DFT results

r2SCAN meta-GGA gives Ag3ScZn8 (#221) a theoretical density of 7.67 g cm⁻³, an E_hull (compound itself excluded from the hull) of 74 meV/atom, a crystal binding energy relative to isolated atoms of 2.13 eV atom⁻¹ and a total density of states (TDOS) at E_F of 0.47 per eV per atom.
r2SCAN meta-GGA gives C3Hf2Ta2 (#12) (remark: −2.86 eV on another face) an E_ads(F) from r2SCAN of -2.111 eV.
r2SCAN+rVV10 predicts that the Hf2MoO6(010) surface (#14) has an E_surf of 1.74 J m-2.
r2SCAN meta-GGA predicts that the (10-11) surface of dehydrated dioptase (CuO3Si) (remark: on (10−11), C next to Cu, H to Cu and O) has a r2SCAN CH4* dissociation barrier of 0.90 eV, a DFT-r2SCAN reaction barrier for CH4 dissociation starting from the free molecule and clean surface of 0.628 eV and a TS energy for CH4 bond scission calculated with the r2SCAN meta-GGA of 0.63 eV.
r2SCAN+rVV10 predicts that Li8As2Se (R-3m) has a theoretical density of 2.61 g cm⁻³, an E_hull (compound itself excluded from the hull) of 9 meV/atom and a crystal binding energy relative to isolated atoms of 2.95 eV atom⁻¹.
r2SCAN+rVV10 predicts that Sr2Ga2O5 (Pbam) (remark: with most of the surface rearranged) has an elongation ratio of the Wulff shape of 1.05, a flatness of the equilibrium crystal shape of 1.04, a surface area fraction of the dominant form on the equilibrium crystal shape of 35 %, an area-averaged γ of the equilibrium crystal shape (ECS) of 1.203 J m-2, a ΔE_f (5 nm particle) of -2.483 eV atom⁻¹ and a sphericity Ψ of the equilibrium particle shape of 0.95.
r2SCAN meta-GGA gives the Mo4Nb2W3(219) surface (#139) an E_surf of 3.27 J m-2.
r2SCAN meta-GGA gives NbO4Ru (#109) a formation energy per atom of -2.13 eV atom⁻¹.
r2SCAN meta-GGA gives NiSi64 (R-3m) a cell volume per atom of 19.9 Å³ per atom.
r2SCAN meta-GGA gives N3TiY2 (#164) a theoretical density of 5.85 g cm⁻³, an E_hull (compound itself excluded from the hull) of 120 meV/atom, a crystal binding energy relative to isolated atoms of 6.38 eV atom⁻¹ and a total density of states (TDOS) at E_F of 0.25 per eV per atom.
the study of doping limits (r2SCAN, against HSE06's band edges) gives Ge2O7SrZr (#5) an n-type Fermi-level pinning position below the conduction band edge of 1.37 eV and a p-type doping limit relative to the valence band maximum of 1.73 eV.
r2SCAN+rVV10 predicts that O7P2Tl4 (#164) has a K_0 of 49 GPa.
band alignment in G0W0 (on r2SCAN's bands) predicts that the F5MgSb(010) surface (#14) (remark: about 1.0 eV more on a face of like energy) has a quasiparticle ionisation energy (IE) from G_0W_0 of 7.78 eV and an EA (G0W0, most stable surface) of 0.15 eV.
r2SCAN+rVV10 predicts that the (001) surface of MgHg2Cd2Te5 (I-4m2) (remark: may be polar) has an E_surf of 1.06 J m-2.
r2SCANh gives Ag3Ge4InLa12S28 (#143) a net magnetic moment μ of 0.00 μB per atom.
HSE06 hybrid DFT predicts that wolframite-type GaO4Ta (remark: without LO-TO splitting) has an ω_max(Γ) of 851 cm^-1.
r2SCAN meta-GGA gives Bi16O48Sc15Ta (#146) a theoretical density of 7.51 g cm⁻³, an E_hull (compound itself excluded from the hull) of 60 meV/atom and a crystal binding energy relative to isolated atoms of 5.52 eV atom⁻¹.
r2SCAN+rVV10 predicts that Cl2GeSe (#52) has a G of 5 GPa and a modulus of elasticity in tension of 12 GPa.
r2SCAN meta-GGA gives Pr4Mg3Rh2 (P2/m) a cell volume per atom of 27.0 Å³ per atom.
r2SCAN+rVV10 predicts that CrHf3S8 (#166) has a theoretical density of 5.41 g cm⁻³, an E_hull (compound itself excluded from the hull) of 92 meV/atom, a crystal binding energy relative to isolated atoms of 5.52 eV atom⁻¹ and a total density of states (TDOS) at E_F of 0.50 per eV per atom.
r2SCAN meta-GGA gives GdO4Ru (#15) a formation energy per atom of -2.20 eV atom⁻¹.
HSE06 hybrid DFT gives BiInTe (#164) a theoretical density of 6.60 g cm⁻³ and an E_hull (compound itself excluded from the hull) of 27 meV/atom.
r2SCAN meta-GGA predicts that the (10-2) surface of FeAlO4 (P21/c) has an E_surf of 1.79 J m-2.
r2SCAN+rVV10 gives In2Mg3Sc3 (#123) a formation energy per atom of -0.30 eV atom⁻¹.
RPBE gives the Ba5Bi5In4(001) surface (#104) (remark: relaxed again to a volume 9% larger than its try's) a RPBE adsorption energy of N of 1.60 eV.
r2SCAN+rVV10 predicts that the (105) surface of La2SnTe (I41/amd) has an E_surf of 0.87 J m-2.
r2SCAN meta-GGA predicts that Lu2Se3 (#70) has a K_0 of 48 GPa.
DFT (PBEsol) gives BSi2Ti6 (#189) a theoretical density of 4.58 g cm⁻³, an E_hull (compound itself excluded from the hull) of -13 meV/atom and a total density of states (TDOS) at E_F of 0.58 per eV per atom.
r2SCAN+U predicts that O7Rb2Tl2V2 (#164) has a net magnetic moment μ of 0.00 μB per atom.
the study of adsorption in HSE06 (starting from r2SCAN's structures) predicts that the (111) surface of β-MoB (Cmcm) has a HSE06 adsorption energy of CO of -1.414 eV.
r2SCAN meta-GGA gives the AlO5Ti2(011) surface (#63) an E_surf of 0.97 J m-2.
DFT (PBEsol) predicts that the BaCu2Ga(11-26) surface (#166) has an E_surf of 0.88 J m-2.